- orthorhombic Hg<sub>2</sub>MgTe<sub>3</sub> (space group Imm2, No. 44), Be-on-Mg substitution (BeMg), 1 in 5: GW (G0W0@PBE) computed largest spacing between adjacent energy levels near the Fermi level 0.606 eV, computed occupied-unoccupied gap 0.606 eV
- Hf2TaSSe5, Nb substituting for Ta in a sheet, 1 in 5: HSE (remark: doubtful: the cells may differ in a second way, such as a distortion that only some of them made, so their differences needn't come from the stated change) density of states within about 0.4 eV of the Fermi energy 0.236 states/eV per atom